TiSe₃ in P2₁/m, monoclinic; r2SCAN+rVV10; center-to-center distance between adjacent layers in the bulk 9.19 angstrom; shortest distance between atoms in adjacent layers 3.87 angstrom
hexagonal SrAl₂O₄ in P6₃, hexagonal, strontium-site lanthanum (LaSr), Wyckoff position 2a (0, 0, 0); r2SCAN with HSE06 band edges (remark: further charges may be stable); number of unpaired electrons (q = +1) 0.00; number of unpaired electrons (q = 0) 1
zinc-blende InP in F-43m, cubic, selenium-selenium pair (SeP–SeP); HSE06; total magnetic moment in charge state +2 0 μ_B
BiScBr₆ in C2, monoclinic; r2SCAN+rVV10; exfoliation energy 10.9 meV/Å²; E_exf 57 meV atom⁻¹; IE (monolayer) 7.37 eV; electron affinity of the monolayer 3.86 eV
orthorhombic Sr₂Si, strontium-site nickel (NiSr), 4c site at fractional coordinates (0.15, 0.25, 0.58), growth optimized for forming this defect; r2SCAN with HSE06 band edges (remark: further charges may be stable); charge-state +2 formation energy (EF at the VB maximum) 1.65 eV; charge-state +1 formation energy (EF at the VB maximum) 2.09 eV; charge-state 0 formation energy (EF at the VB maximum) 2.43 eV; charge-state -1 formation energy (EF at the VB maximum) 2.95 eV; charge-state -2 formation energy (EF at the VB maximum) 3.84 eV
YPtGa(001) slab in Pnma, orthorhombic, top layer Y, then Pt; r²SCAN; outward relaxation of surface Y atoms relative to the slab center -0.22 angstrom
Ba₂OSe in Pmn2₁, orthorhombic, oxygen-on-selenium antisite (OSe); r2SCAN+rVV10 with HSE06 band edges; number of unpaired electrons (q = +1) 1; number of unpaired electrons (q = 0) 0.00
Cr₂AlC MAX phase in P6₃/mmc, hexagonal, Bi as a dilute alloying solute; r²SCAN (remark: it replaces Al; with a chemical potential of -0.51 eV for the replaced atom); heat of solution with respect to the pure elemental solute 1.93 eV